We ran DFT (r2SCAN) on PbVO₂ (space group R3̄m, no. 166) (uniaxial [11̄00] strain of +3%) and found that its DOS near E_F (about ±0.2 eV) is 0.440 states/eV per atom, its ⟨v_F⟩ is 3.668 10⁵ m/s, its spin polarisation near the Fermi level is 83.15 %, its max. atomic spin moment m_s is 1.599 μ_B and its uniaxial stress (tension positive) is -0.111 GPa. We ran MS-PBEl on Pt₃SeS₃Te₂ (space group P3m1, no. 156) ((0001) in-plane biaxial strain of -1.2%) and found that its DOS near E_F (about ±0.2 eV) is 0.264 states/eV per atom.